{"formula": "amorphous-phase GeSe", "case": "reaction Ge-Ge + HF → Ge-F + H-Ge of one molecule with one Ge-Ge bond, at one 2.53 Å bond picked as typical, with the attacked Ge bonded to 2 Se and 2 Ge, and the leaving Ge to 2 Se and 2 Ge at angles of 95°, 108° and 139° to the bond, before the molecule comes", "xc": "r2SCAN+rVV10", "remark": "a learned potential made the glass", "Bader charge of the attacked Ge [e]": 0.52, "Bader charge of the leaving Ge [e]": 0.51}